Computed values

LiPdO6Cl (space group P312) by PBE => lowest optical phonon at the zone centre (negative if imaginary) 108.5 cm⁻¹
SnMoSe4 (space group P-6m2) by LDA => density of states within about 0.2 eV of the Fermi level 0.322 states/eV per atom